Simulation summary

Formula, System, Functional, Remark, Result
vanadium on W's site beside a vacancy of Se in free-standing monolayer 2H-WSe2, -, HSE06, "such sites, shapes and spins missed their lab check", "M_tot (spin only, q = -1) 0.0 Bohr magnetons; shortest V–Se bond length, charge state -1 2.43 Å; QB(V) at q = -1 1.23 e; M_tot (spin only, q = -2) 1 Bohr magnetons; shortest V–Se bond length, charge state -2 2.46 Å; QB(V) at q = -2 1.25 e"
interstitial O near the interface of HfO2/SiO2 on Si(001), "3.5 Å into the Si from interface 1, the upper (001) face of Si against SiO2, bonded to 2 Si at charge 0", HSE06, one site in one model, "net spin moment, q = 0 0.00 Bohr magnetons; nearest-neighbor distance of the O atom, to Si, charge state 0 1.618 Å; intrinsic atomic orbital charge, O atom, q = 0 -0.92 e"
a C dangling bond (backed by three Si) with added H near the interface of Al2O3 on 4H-SiC(0001), "1.1 Å into the 4H-SiC from interface 2, the C face, (000-1), of 4H-SiC against Al2O3", HSE06, one site in one model, "net spin moment, q = 0 0.00 Bohr magnetons"
intralayer Ti interstitial in free-standing monolayer 1T-PtSe2, -, HSE06, "such sites, shapes and spins missed their lab check", "M_tot (spin only, q = +2) 0.0 Bohr magnetons; shortest Ti–Se bond length, charge state +2 2.38 Å; QB(Ti) at q = +2 1.71 e; M_tot (spin only, q = +1) 1 Bohr magnetons; shortest Ti–Pt bond length, charge state +1 2.36 Å; QB(Ti) at q = +1 1.76 e"